* FeAg (P4/mmm, No. 123): EAM (force field) (remark: doubtful: the cell and its end members may not have kept one structure) energy of mixing from Ag and Fe in the Fm-3m structure -6.801 meV/atom